trigonal Ba₃ZrFe₂O₉ in P3̄m1 | r2SCAN+rVV10 | largest on-site spin moment: 3.391 Bohr magnetons
monoclinic In₂GaN₃ in Cc | RS-DDH | computed max. energy gap near E_F: 1.248 eV | computed ε(lowest unoccupied) − ε(highest occupied): 1.248 eV
monoclinic HgIn₂PbCl₄ in C2/m, (010) slab, t_film = 10.8 Å | GAM (remark: doubtful: it includes the strain energy of another functional's geometry) | surface formation energy: 0.16 J/m^2
rhombohedral Ga₄Al₂PAs₅ in R3, neutral Ga-on-P antisite defect, 48-atom simulation cell, with respect to the elemental phases | PET-OMat-S (machine-learned potential) | E_form: 2.08 eV
orthorhombic Mg₃Pd₃Ga₂ in Cmcm, (001) slab, t_film = 19.6 Å | HSE03 | workfunction: 4.33 eV
tetragonal NaAlSe₂ in I4̄2d, neutral missing Se atom, 32-atom host supercell | DFT-HSE06 | average nearest-neighbor outward relaxation at the defect site: -0.529 angstrom | displacement d_max of the most displaced host atom: 0.791 angstrom
monoclinic Rb₂Cd₂OSe₂ in C2/m, neutral missing O atom, 28-atom host supercell | vdW-DF-cx | computed max. energy gap near E_F: 1.711 eV | computed ε(lowest unoccupied) − ε(highest occupied): 1.711 eV
hexagonal Hf₅Si₃ in P6₃/mcm, vanadium at the Si position, on 1 of 12 sublattice sites | DFT-r2SCAN | substitutional energy: 2.95 eV
hexagonal Ta₂RuAl₃ in P6₃/mmc, (101̄0) slab, t_film = 4.4 Å | DFT-r2SCAN | average nearest-neighbor distance: 2.492 angstrom | geometric slab thickness excluding atomic radii: 2.927 angstrom | smallest interatomic separation: 2.475 angstrom
CTa2, (11-20) film, about 8 Å thick, with Cr for the outermost Ta | DFT-r2SCAN (remark: doubtful) | workfunction: 4.24 eV
monoclinic YRh₂NiB in P2/m, Cu at the Ni position, on 1 of 6 sublattice sites | DFT-HSE06 | DOS within ~0.4 eV of E_F: 0.214 states/eV per atom
hexagonal Ga₂AlN₂P in P6₃mc, C at the P position, on 1 of 6 sublattice sites | DFT-r2SCAN | substitutional energy: 0.23 eV
tetragonal Ti₃Ta₂Ru₄Co in P4mm, (110) slab, t_film = 4.3 Å | HISS | computed band gap: 0.00 eV
1T-platinum disulphide, Ta at the Pt position, on 1 of 9 sublattice sites | rev-vdW-DF2 | substitutional energy: -0.93 eV
rhombohedral Ga₃AlB₃N₇ in R3m, O at the N position (site 7 of 7), O doping level: 14.3% | DFT-PBEsol | total spin magnetic moment of the cell: 0.951 Bohr magnetons | largest on-site spin moment: 0.107 Bohr magnetons
Mo4CoGaSe7S in R3m | DFT-HSE06 | largest on-site spin moment: 1.694 Bohr magnetons
tetragonal Ti₄MnAu₃ in P4/mmm | PET-OMat-S (machine-learned potential) | elastic stiffness coefficient c44: 56.74 GPa | Poisson's ratio (Voigt–Reuss–Hill average): 0.360
tetragonal MgAg₆Al in P4/mmm, neutral missing Al atom, 32-atom simulation cell, with respect to the elemental phases | DFT-r2SCAN | E_form: 0.98 eV
MoCr2 in Fd-3m | DFT-PBEsol | DOS within ~0.4 eV of E_F: 1.343 states/eV per atom
NpB12 in Fm-3m | DFT-PBEsol | DOS spin polarization near E_F: 48.32 % | largest on-site spin moment: 2.675 Bohr magnetons
orthorhombic VCoSi in Pnma, (001) slab, t_film = 10.1 Å | optPBE-vdW | workfunction: 4.47 eV
orthorhombic BaAu₂SiSe₄ in I222, neutral Si-on-Au antisite defect, 32-atom simulation cell, with respect to the elemental phases | SevenNet-0 (machine-learned potential) | E_form: 0.90 eV
orthorhombic AgCu in Cmmm, (001) slab, t_film = 12.4 Å | DFT-HSE06 | DOS within ~0.2 eV of E_F: 0.225 states/eV per atom
trigonal ordered Cs₀.₅Rb₀.₅CdP in P3̄m1, (112̄0) slab, t_film = 6.6 Å | mBEEF | electron affinity: 2.84 eV
tetragonal ZrPtPd₂ in P4/mmm, Hf at the Zr position, on 1 of 8 sublattice sites | DFT-r2SCAN | cell length a: 3.982 angstrom | lattice parameter c: 4.047 angstrom | average distance from the dopant site to its 12 nearest neighbors: 2.825 angstrom | relative variation of the volume per atom: -0.151 %
Y3Sc2Sb3 in P63/mcm | r2SCAN+SOC | DOS within ~0.4 eV of E_F: 0.763 states/eV per atom
TiSnPtS6 in Cm, sheet, 1 layer | DFT (LDA) | electron affinity: 5.50 eV
TiTaW in P3m1, (11-20) surface, 11.3 Å film | r2SCAN+D3(BJ) | workfunction: 4.75 eV
Rb3TlLa2In2O8 in C2/m | DFT-r2SCAN (remark: doubtful: the cell and its end members may not have kept one structure) | formation energy referenced to the P2/m phases of Rb₂LaInO₄ and Tl₂LaInO₄: -0.644 meV/atom
orthorhombic ordered MgTe₀.₇₅S₀.₂₅ in Amm2 | DFT-HSE06 | volumetric mass density: 3.341 g cm⁻³ | average nearest-neighbor distance: 2.627 angstrom | cell length a: 4.469 angstrom | unit cell dimension b: 10.89 angstrom | lattice parameter c: 10.46 angstrom | average nearest-neighbor distance around Te (CN = 4): 2.775 angstrom
rhombohedral CsAcS₂ in R3̄m, As at the S position, on 1 of 14 sublattice sites | DD-r2SCANH | computed ε(lowest unoccupied) − ε(highest occupied): 2.050 eV | total spin magnetic moment of the cell: 1 Bohr magnetons | largest on-site spin moment: 0.652 Bohr magnetons
rhombohedral Pb₃CdS₂Se₂ in R3̄m, (101̄0) slab, t_film = 3.6 Å | r2SCAN+rVV10 | surface formation energy: 0.55 J/m^2